DFT results

Task: estimate the HSE06 result for potassium at the calcium position (6-fold site) in Ca4PdO6 [#167] (1/16 substitution) (remark: doubtful: it includes the strain energy of another functional's geometry).
Answer: substitution energy 6.28 eV

Task: estimate the optPBE-vdW result for Ti2InN MAX phase(11-20) surface (thickness t = 7.6 Å).
Answer: near-Fermi-level density of states (DOS, window half-width ≈ 0.2 eV) 0.693 states/eV per atom

Q: What does LDA give for GaAl2As3 [#36]?
A: The calculated energy band gap is 1.20 eV.

Q: What does HSE12s give for Nb2W2S5Se3 [#6]?
A: The near-Fermi-level density of states (DOS, window half-width ≈ 0.4 eV) is 0.369 states/eV per atom.

Q: What does PET-OMat-S+D3(BJ) (machine-learned potential) give for SrCa2Te3(001) surface [#71] (thickness t = 20.4 Å)?
A: The surface energy γ is 0.86 J m-2.

Q: What does HSE06 give for silicon at the niobium position in Nb3Se4 [#176] (1/12 substitution)?
A: The near-Fermi-level density of states (DOS, window half-width ≈ 0.4 eV) is 0.240 states/eV per atom.

Task: estimate the r²SCAN result for a neutral bismuth-on-gallium antisite in Sc10Ga3Bi3 [#189] (32-atom supercell).
Answer: near-Fermi-level density of states (DOS, window half-width ≈ 0.4 eV) 0.708 states/eV per atom

Task: estimate the PET-MAD-S 1.6 (machine-learned potential) result for a neutral tantalum-on-aluminum antisite in TaCu2Al [#99] (32-atom supercell, elemental reference states).
Answer: energy of formation 1.02 eV

Q: What does r2SCAN+SOC give for Ta2MoGa(110) surface [#123] (thickness t = 7.0 Å)?
A: The near-Fermi-level density of states (DOS, window half-width ≈ 0.2 eV) is 0.674 states/eV per atom.

Q: What does r2SCAN+D3(BJ)-ATM give for a neutral gold monovacancy (next to 3 Al, 3 Au and 3 Ga) in Au3GaAl2 [#11] (24-atom supercell)?
A: The near-Fermi-level density of states (DOS, window half-width ≈ 0.4 eV) is 0.273 states/eV per atom.

Task: estimate the LDA result for the (110) surface of Pt5Al [P4/mmm] (5.9 Å film).
Answer: calculated energy band gap 0.00 eV

Q: What does LDA give for Ta2Nb3C2N3 [#156]?
A: The near-Fermi-level density of states (DOS, window half-width ≈ 0.4 eV) is 0.453 states/eV per atom.